CoNi3Pt3 in No. 44 | DFT-PBEsol | bulk modulus K 250 GPa
Co3Cu4 in R3m | DFT-PBEsol | lattice parameter along the a axis 2.477 Å | lattice constant c 43.14 Å
Ni3Sn2 in R-3m, (10-11) surface, 8.8 Å film | DFT-HSE06 (remark: doubtful: it includes the strain energy of another functional's geometry) | γ_surf 1.3 J m⁻²
AcFeO4Sr in No. 107, Zn substitutional on Fe, on 1 of 5 sublattice sites | HSE12s | net spin magnetisation per cell 19 Bohr magnetons | largest local magnetic moment (spin contribution) 4.076 Bohr magnetons
Y2Pd6P3 in P31m, neutral Y-on-Pd antisite (3-fold site), 33-atom cell, from the pure elements | r²SCAN-L (remark: doubtful: it includes the strain energy of another functional's geometry) | energy of formation 0.1 eV
In2NNi6 in No. 225, Ge substitutional on In, on 1 of 8 sublattice sites | PBEsol+DMFT | largest long-lived d-shell local moment in the paramagnetic state 0.071 Bohr magnetons | largest instantaneous d-shell moment m_inst 1.028 Bohr magnetons
Zr2Ta3WC6 in P-3m1 | DFT-r2SCAN | lattice parameter along the a axis 3.200 Å | lattice constant c 15.67 Å
β-InSe in P63/mmc, Cd substituting for Se, 1 in 16 | PET-OMat-S+D3(BJ) (machine-learned potential) | ΔE_sub 2.5 eV
Al5InN3P3 in No. 156 | DFT-HSE06 | density of states N(E) averaged over approximately E_F ± 0.4 eV 0.050 states/eV per atom
Cl6Fr2Ni in No. 225 | PET-MAD-S 1.6 (machine-learned potential) | bulk modulus K 24 GPa
AuSn2 in No. 15, (0 0 1) slab, slab thickness = 10.7 Å | HISS | WF 4.4 eV
SrRhPdP2 in I-4m2, (100) surface, 8.3 Å film | r²SCAN+rVV10 | WF 3.7 eV
K3O14V5 in No. 157, P substitutional on O (site 1 of 4), on 1 of 28 sublattice sites | DFT (LDA) | net spin magnetisation per cell 1 Bohr magnetons | largest local magnetic moment (spin contribution) 0.889 Bohr magnetons
Fe4Ni5Pd4 in No. 87 | DFT-PBEsol | lattice parameter along the a axis 9.350 Å | lattice constant c 3.612 Å | density 9.912 g/cm^3 | mean NN distance 2.478 Å | closest atom–atom distance 2.455 Å
Cu4GaTe5 in No. 160 | DFT-PBEsol | calculated energy band gap 0.0 eV
KLiCu2Cl4 in I222 | DFT-HSE06 | cell volume per atom 25 Å³ per atom
Ir5Ta4Zn in No. 123 | PET-OMat-S (machine-learned potential) | frequency of the lowest Γ-point optical mode (negative values denote imaginary frequencies) 41.36 cm^-1
MgIn2Se4 in Fd-3m, Sb substituting for Se, 3.12% Sb | HSEsol | net spin magnetisation per cell 1 Bohr magnetons | largest local magnetic moment (spin contribution) 0.355 Bohr magnetons
Au2MnSn6 in No. 71, (1 0 0) slab, slab thickness = 9.0 Å | DFT-PBEsol | density of states N(E) averaged over approximately E_F ± 0.2 eV 0.487 states/eV per atom | electron spin polarization in an energy window around E_F -12.19 % | largest local magnetic moment (spin contribution) 3.421 Bohr magnetons
Mg8ScPt6 in R-3 | DFT-HSE06 (remark: doubtful: it includes the strain energy of another functional's geometry) | formation energy -0.9 eV atom⁻¹
Pt4PdCu7 in P-3m1 | DFT-r2SCAN | formation energy -0.1 eV atom⁻¹
Ge2O8TiZr in No. 8, neutral H interstitial, cell size N_atoms = 36 | DFT (LDA) (remark: doubtful: the moment doesn't fit the electron count, so bands are partly filled on this k-mesh) | net spin magnetisation per cell 0.817 Bohr magnetons | largest local magnetic moment (spin contribution) 0.550 Bohr magnetons
Bi2GeS4 in No. 166, two-dimensional (2D) nanosheet, 2 ML | DFT (LDA) | CBM effective mass 0.15 mₑ
AsCaK in No. 129 | DFT-r2SCAN | cell volume per atom 33 Å³ per atom
SrMg2F6 in P-31m, Cd substituting for Mg, 1 in 6 | DD-r²SCANH | calculated maximum bandgap in the neighbourhood of the Fermi energy 11.67 eV | calculated HOMO-LUMO gap 11.67 eV
TaIrZn2 in F-43m | DFT-r2SCAN | lattice parameter along the a axis 6.182 Å | density 14.17 g/cm^3 | mean NN distance 2.677 Å | closest atom–atom distance 2.677 Å
RbTl2TaSe4 in I-42m | DFT-r2SCAN | lattice parameter along the a axis 7.956 Å | lattice constant c 8.374 Å | density 6.210 g/cm^3 | mean NN distance 2.743 Å | mean nearest-neighbour (NN) distance of tantalum for a coordination number of 4 2.405 Å
Hf3Pt in No. 223 | DFT-PBEsol | cell volume per atom 19 Å³ per atom
SrBiVO5 in P-1, F substituting for O (site 3 of 5), 1 in 20 | DD-r²SCANH | calculated maximum bandgap in the neighbourhood of the Fermi energy 3.569 eV | calculated HOMO-LUMO gap 3.569 eV | net spin magnetisation per cell 1 Bohr magnetons | largest local magnetic moment (spin contribution) 0.769 Bohr magnetons
CaLaSe2 in No. 141 | PET-OMAD-S (machine-learned potential) | cell volume per atom 26 Å³ per atom
Hg3S4Sn in No. 121, (1 0 0) slab, slab thickness = 6.0 Å | r²SCAN+SOC (remark: doubtful: it includes the strain energy of another functional's geometry) | γ_surf 0.2 J m⁻²
rock-salt MgSe, S substitutional on Se, on 1 of 27 sublattice sites | PET-OMat-S (machine-learned potential) | ΔE_sub -0.3 eV